rutile TiO2 (P42/mnm), interstitial N by r2SCAN -> distance from the N atom to its nearest neighbour, O (charge +3) 1.25 Å, distance from the N atom to its nearest neighbour, Ti (charge -3) 1.99 Å
amorphous gallium zinc oxide with an atomic Ga:Zn ratio of 2:1, O atom (bonded to 3 Ga; 2.67 Å from the defect) at an O vacancy holding one H (charge -1; as H on metal; the missing O was bonded to 2 Ga and 2 Zn; nearest metals Ga at 1.1 Å, Ga at 1.7 Å, Zn at 2.5 Å, Ga at 3.2 Å and Zn at 3.4 Å) by r2SCAN (remark: not checked against measurements; a learned potential made the glass; metals trap two of the electrons, and in HSE06 such forms are almost never as stable as charge +1; includes a lasting rearrangement of the glass; without the cell's charged background, about 0.2 eV higher per unit of positive charge; with the core hole its sign may differ) -> initial-state O 1s binding-energy shift (relative to its element's mean in the defect-free film) 0.46 eV, initial-state O 1s binding-energy shift (relative to the same atom without the defect) 0.02 eV
monoclinic HfO2(010) sandwiched between TiN(001) electrodes with an excess of 3.7 O atoms/nm², O atom (bonded to 1 Ti at 1.77 Å and 1 Hf at 1.93 Å with an angle of 145°; 2.9 Å from the defect's centre; 1.8 Å into the monoclinic HfO2(010) from the electrode's outer plane) at Al on Hf's site (3.3 Å into the monoclinic HfO2(010) from the electrode's outer plane) in a stack by r2SCAN (remark: one small model of the interface) -> Bader charge of O (ground state) -1.18 e, gain of electrons on the atom with a core hole (in the bands within about 1 eV of the Fermi level) 0.00
scandium trialuminide (Pm-3m, no. 221), off-center Co_Sc by RPBE (remark: not checked against measurements; it's magnetic in only some functionals) -> formation energy relative to that of Co's most stable site (extreme Al-rich limit, where a native defect costs no energy) 0.00 eV, formation energy relative to that of Co's most stable site (extreme Sc-rich limit, where a native defect costs no energy) 2.53 eV, formation energy relative to that of Co's most stable site (chemical potentials midway between their two extremes) 1.05 eV